First-principles data

crystal & space group & case & observed & functional & remark & result \\
\hline
triclinic In4Ga3As2Sb5 & No. 1 & neutral antimony on the gallium site (next to 3 As and 3 Sb), calculated in a cell of 28 atoms & - & DFT-PBEsol & - & density of states within about 0.4 eV of the Fermi energy 0.499 states/eV per atom \\
tetragonal ErCo2Si2 & No. 139 & - & - & MS0 & doubtful: the cells may be in different spin or electronic states, so their differences needn't come from the stated change & density of states within about 0.4 eV of the Fermi energy 0.888 states/eV per atom; near-E_F spin polarization -60.88 %; largest local magnetic moment (spin contribution) 2.673 μB \\
Y2NbIr3 & P63/mmc & Ta substituting for Y, 1 in 12 & - & DFT-r2SCAN & - & density of states within about 0.4 eV of the Fermi energy 0.649 states/eV per atom \\
cubic MgRhPdZn & No. 216 & indium on the magnesium site, 1/8 substitution & - & r2SCAN+SOC & doubtful & density of states within about 0.4 eV of the Fermi energy 0.241 states/eV per atom \\
trigonal TiMo3S2Te6 & No. 156 & - & - & DFT-HSE06 & - & density of states within about 0.4 eV of the Fermi energy 0.155 states/eV per atom \\
orthorhombic PtAgF4 & No. 69 & mercury on the silver site, 1/4 substitution & - & DFT-PBEsol & - & density of states within about 0.4 eV of the Fermi energy 0.944 states/eV per atom \\
tetragonal Ta5NbRh2 & No. 115 & - & - & DFT-r2SCAN & - & density of states within about 0.4 eV of the Fermi energy 0.632 states/eV per atom \\
monoclinic Pt4In & No. 15 & cadmium on the indium site, 1/6 substitution & - & r2SCAN+SOC & - & density of states within about 0.4 eV of the Fermi energy 0.626 states/eV per atom \\
rhombohedral Nb3Mo3Si2 & No. 155 & - & - & TASK & - & density of states within about 0.4 eV of the Fermi energy 0.387 states/eV per atom \\
tetragonal ScHfP2 & No. 141 & - & - & DFT-r2SCAN & - & density of states within about 0.4 eV of the Fermi energy 0.310 states/eV per atom \\
triclinic GaSn7Si6Ge10 & No. 1 & short dopant–dopant distance & - & SOGGA & doubtful & density of states within about 0.4 eV of the Fermi energy 0.132 states/eV per atom \\
trigonal UCu2As2 & No. 164 & gold on the copper site, 1/12 substitution & - & DFT-PBEsol & - & density of states within about 0.4 eV of the Fermi energy 1.038 states/eV per atom; near-E_F spin polarization 91.29 %; total spin moment per cell 12 μB; largest local magnetic moment (spin contribution) 1.832 μB \\
hexagonal VPt3 & No. 194 & - & VPt3 (phase not stated): ordered moment 1 μB (for V, 1.7 K, atomically ordered) & DFT (LDA) & - & density of states within about 0.4 eV of the Fermi energy 1.108 states/eV per atom; near-E_F spin polarization 0.63 %; largest local magnetic moment (spin contribution) 0.017 μB \\
Ta2Ru3Co3 & Pmm2 & Ga substituting for Co (site 1 of 2), 1 in 12 & - & optB88-vdW & - & density of states within about 0.4 eV of the Fermi energy 1.071 states/eV per atom \\
monoclinic Zr2Cu2Ga3 & No. 11 & neutral hydrogen in an interstitial position, calculated in a cell of 28 atoms & - & SOGGA & doubtful: the average over energy may be far from the value at the Fermi level itself, and can even change the other way & density of states within about 0.4 eV of the Fermi energy 0.329 states/eV per atom \\
CsCl-type MnPd & - & tin on the palladium site, 1/16 substitution & - & MS0 & not the ground state & density of states within about 0.4 eV of the Fermi energy 0.433 states/eV per atom; near-E_F spin polarization -25.42 %; total spin moment per cell 73.04 μB; largest local magnetic moment (spin contribution) 4.185 μB \\
hexagonal YRh2Sn & No. 194 & antimony on the tin site, 1/8 substitution & - & r2SCAN+SOC & - & density of states within about 0.4 eV of the Fermi energy 0.702 states/eV per atom \\
orthorhombic Ti3VN4 & No. 65 & niobium on the vanadium site, 1/4 substitution & - & DFT-PBEsol & - & density of states within about 0.4 eV of the Fermi energy 0.463 states/eV per atom \\
MoIr5RhGa & Pmmm & - & - & OFR2 & - & density of states within about 0.4 eV of the Fermi energy 0.633 states/eV per atom; E_mix (ref. MoRh6Ga and MoIr6Ga, both P4/mmm) -7.186 meV atom⁻¹ \\
hexagonal Hf4C2AsTe & No. 187 & phosphorus on the carbon site, 1/8 substitution & - & DFT-r2SCAN & - & density of states within about 0.4 eV of the Fermi energy 0.260 states/eV per atom \\
Ba2Au3Zn4Ge & P-4m2 & - & - & DFT-PBEsol & - & density of states within about 0.4 eV of the Fermi energy 0.467 states/eV per atom \\
tetragonal Sr2MgAl7 & No. 115 & - & - & DFT-r2SCAN & - & density of states within about 0.4 eV of the Fermi energy 0.235 states/eV per atom \\
Sr3CaAl8 & P3m1 & neutral Sr vacancy (next to 12 Al and 4 Sr), 36-atom cell & - & DFT-PBEsol & - & density of states within about 0.4 eV of the Fermi energy 0.506 states/eV per atom \\
Y2CuAl7 & P4mm & neutral Al vacancy (site 2 of 5), 30-atom cell & - & DFT-HSE06 & - & density of states within about 0.4 eV of the Fermi energy 0.242 states/eV per atom \\